r2SCAN+rVV10 gives CaCs<sub>2</sub>SiTe<sub>4</sub> (Fddd) a magnetization M of 0.00 μ_B/atom. r2SCAN, for the best-conducting or the mean polarisation predicts that 1T-TiSe<sub>2</sub> (P-3m1) has a lowest plasmon energy (best-conducting or mean polarization) of 7.05 eV. r2SCAN gives RbH<sub>2</sub>IBr<sub>2</sub> (Cm) a density of 3.18 g/cc, an E<sub>compound</sub> − E<sub>competing</sub> phases of 13 meV atom⁻¹ and an energy of cohesion of 2.32 eV per atom. r2SCAN gives BiPO<sub>4</sub> (I4<sub>1</sub>/amd) a density of 6.43 g/cc, an E<sub>compound</sub> − E<sub>competing</sub> phases of 31 meV atom⁻¹ and an energy of cohesion of 4.90 eV per atom. Measurements on BiPO4 (P21/m) find a density of 6.323 g/cm³. r2SCAN predicts that SrAu2Al2 (I4/mmm) has a cell volume per atom of 21.5 Å³ per atom. r2SCAN+D4 gives zavaritskite (BiOF) a lowest optical phonon frequency ω<sub>opt</sub>(Γ) of 30 1/cm and a top of the phonon spectrum at Γ with the LO–TO correction applied of 589 1/cm. Boltzmann equation in r2SCAN predicts that beta-GaAgO<sub>2</sub> (temperature: 300) has a direction-averaged lattice contribution to the thermal conductivity at 300 K from Boltzmann transport theory at the r2SCAN level of 0.90 W m-1 K-1. r2SCAN gives HfO(ClO2)2 (C2221) a magnetization M of 0.00 μ_B/atom.